Zr8Ga2C3N3 (P-3m1) was studied in r2SCAN, where its states at the Fermi level equals 0.20 per eV per atom.